{"compound": "interstitial Cl in amorphous In-Ga-Zn oxide (In:Ga:Zn = 1:3:2)", "system": "mean over sites, Fermi level at the conduction band minimum, against ½Cl2", "method": "HSE06", "remark": "a learned potential made the glass; not checked against measurements", "defect formation energy E^f[X^q] for q = -1 [eV]": -0.91}
{"compound": "polar o-phase of HfO2 (Pca2₁)", "system": "(001) film, equibiaxial strain -2% (tensile positive)", "method": "r2SCAN+rVV10", "Born effective charge Z* of Hf (average) [e]": 5.21, "Born effective charge Z* of O (average) [e]": -2.61}
{"compound": "regular Si-O bond near the interface of SiO2 on Si(001)", "system": "0.7 Å into the amorphous SiO2 from interface 1, total charge 0, reaction: among the atoms of Si-O + H2O, a step that breaks O-H and forms Si-O and O-H", "method": "r²SCAN", "remark": "one path at one site in one model; a more direct path may be much lower; the reactants have a lower arrangement; only H's modes are counted; not checked against measurements", "forward-barrier shift from zero-point motion with hydrogen [eV]": -0.130, "forward-barrier shift from zero-point motion with deuterium [eV]": -0.092, "ZPVE correction to the reverse reaction barrier with H [eV]": -0.125, "zero-point correction to the reverse barrier with deuterium [eV]": -0.089, "change in reaction energy due to zero-point energy, for hydrogen [eV]": -0.005, "ΔE_ZPE (reaction, D) [eV]": -0.004}
{"compound": "additional O atom in a-Ta2N", "system": "single cell, highest saddle point on the lowest-barrier percolation path, Ta neighbors at 1.92, 1.97 and 2.03 Å, no ZPE correction", "method": "RPBE on rescaled r2SCAN geometries", "remark": "not checked against measurements; a most stable site has a host atom moved to another place, and a lower one may have been missed; for H in metallic glasses such barriers are mostly above the measured ones; a learned potential made the glass", "diffusion barrier [eV]": 1.92}
{"compound": "the reactant complex of the gas-phase reaction HfI4 + Si(OH)3(Si(OH)3) → Hf(Si(OH)3)I3 + SiI(OH)3", "system": "singlet; second reactant: a molecular model of an oxygen vacancy, which is an Si-Si bond; surface modeled: silica", "method": "r2SCAN-D4//ωB97X-D3(BJ)", "remark": "not checked against measurements", "enthalpy at 298 K with respect to the infinitely separated reactants [kJ mol⁻¹]": -111.6}
{"compound": "clean Ru(0001)", "system": "reaction Ru(tmm)(CO)3 → Ru(tmm)(CO)2* + CO* (Ru(tmm)(CO)3 = tricarbonyl(trimethylenemethane)ruthenium) at a full inhibitor layer of 3-hexyne (bound by hexyne → C6H9* + ½ H2; 3.2 per nm²), 1.57 nm² supercell", "method": "r2SCAN+rVV10", "Bader atomic charge of the C atom taking part in the reaction, at the transition state [e]": 1.11}
{"compound": "fcc Cu(111) / bcc W(110) junction", "system": "listed bottom to top, common cell with 10:8 surface unit cells, peak strain 1.2%, successive crystals' close-packed directions rotated 6°", "method": "PBEsol + Landauer transport", "remark": "the same calculation in r2SCAN missed its lab check; an idealized interface", "RA [fΩ m²]": 2.44, "R̄ (incident from bottom Cu) [%]": 73.9, "average probability that an electron coming from the upper W is reflected [%]": 67.5, "area-normalized Landauer conductance [×10¹⁵ S/m²]": 0.2900}
{"compound": "amorphous oxide of In and Ga in the atomic ratio 1:1", "system": "O atom (bonded to 3 Ga at 1.84 to 2.07 Å), no defects, quench #1", "method": "r2SCAN with semicore states", "remark": "such values missed their lab check; a learned potential made the glass", "NQCC C_Q for ¹⁷O [MHz]": 4.65}
{"compound": "third intermediate in the aqueous cleavage of the Ge-O bond of Ge(OH)2F-OGe(OH)3 (a cluster model of GeO2) by HF", "system": "3 further explicit waters, etchant at 1 mol/L, associative path; at this point: adduct", "method": "ωB97M-V/SMD//B3LYP-D4", "WBI(Ge–O_leaving)": 0.62, "partial charge on the central Ge from IAO population analysis [e]": 1.78, "IAO charge q(O) of the leaving atom [e]": -0.96}
{"compound": "Pca21-phase ZrO2 doped with 6.25% Al and 6.25% Ga (cation-site basis) and containing 3.12% compensating O vacancies (O-site basis)", "system": "fully relaxed, one Zr28Al2Ga2O62 SQS, uniform shift-across (SA) switching path through Pbcm, O passing through the cation planes", "method": "HSE06 on r2SCAN+rVV10 geometries", "remark": "not checked against measurements; the polar phase is strongly distorted; includes an atom's hop to another site", "ferroelectric switching barrier [meV per formula unit]": 166.0}
{"compound": "CsCl-type IrAl(110) / 7.9 N atoms nm⁻² / CsCl-type IrAl(110)", "system": "bottom-up layer sequence, 0° between close-packed rows", "method": "PBEsol+SOC + Landauer transport", "remark": "the same calculation in r2SCAN missed its lab check on sharp joins of pure metals; an idealized interface; a lower structure may exist", "RA [fΩ m²]": 8.15, "R̄ [%]": 71.1, "area-normalized Landauer conductance [×10¹⁵ S/m²]": 0.08715}
{"compound": "free pair of neutral magnesium and krypton atoms", "system": "minimum-energy electronic state among those found", "method": "scalar-relativistic r2SCAN", "highest occupied molecular orbital energy at a separation of 0.2 Å [eV]": -4.06, "highest occupied molecular orbital energy at a separation of 0.25 Å [eV]": -3.14, "highest occupied molecular orbital energy at a separation of 0.3 Å [eV]": -4.25, "highest occupied molecular orbital energy at a separation of 0.35 Å [eV]": -3.67, "highest occupied molecular orbital energy at a separation of 0.4 Å [eV]": -3.23, "highest occupied molecular orbital energy at a separation of 0.45 Å [eV]": -2.92}
{"compound": "gaseous NiOI", "system": "name: iodooxonickel", "method": "B2GP-PLYP-D3(BJ)//ωB97X-D3(BJ)", "remark": "not checked against measurements; includes a large, rough spin-orbit shift", "ionisation energy (vertical) [eV]": 9.62}
{"compound": "rutile TiO2", "system": "(101) film at +2% biaxial strain, space group P1, the ideal rutile cell's axes, single domain at 0 K and fixed strain", "method": "r2SCAN+rVV10 with PBEsol's Born charges and ε∞", "remark": "this method missed its lab check; its symmetry isn't settled; undoped rutile TiO2 comes out much too soft", "average static dielectric constant": 258, "static dielectric constant perpendicular to the film": 246, "static dielectric constant ε_0 in the a direction": 187, "static permittivity ε_b": 185, "c-axis static κ": 403}
{"compound": "bare TiN(100)", "system": "reaction Ru(dmbd)(CO)3 → Ru(CO)3* + dmbd* (Ru(dmbd)(CO)3 = tricarbonyl(2,3-dimethylbutadiene)ruthenium) at a full inhibitor layer of pyridine (bound by pyridine → C5H4N* + ½ H2; 4.5 per nm²), 1.78 nm² cell, gas at 10 Pa", "method": "transition-state theory on optB88-vdW//r2SCAN+rVV10", "remark": "not checked against measurements; from a constrained structure, not a true saddle; with estimated vibrations", "log10 of the reactive uptake coefficient at 250 °C": -59.4}
{"compound": "3C-SiC (space group F-43m) doped with 1.8×10²¹ cm⁻³ N occupying 3.7% of the C sites", "system": "neutral dopants on a regular lattice, r2SCAN cell of the dopant-free crystal, SOC off", "method": "HSE06 on r2SCAN geometries", "remark": "not checked against measurements", "rigid-band Fermi level above the CBM of the pristine host at the same electron density [eV]": 0.728, "D(E_F) for rigid bands of the pure host at matched electron density [per eV per cm³]": 4.2e+21}